DFT results

With ωB97M-V/SMD//B3LYP-D4, we obtain for TS1 (AlCl2(H2O)-NHAl(OH)2(H2O) + HF, Al–N cleavage, AlN cluster model, aq.) (3 further explicit waters, etchant at 1 mol/L, a path on which the metal first binds the new group; at this point: Al-F forms and H transfer) a WBI(Al–N_leaving) of 0.45, a partial charge on the central Al from IAO population analysis of 1.22 e, an IAO charge on the leaving N of -1.06 e and a Wiberg bond index (WBI) for the incipient Al–F bond of 0.18.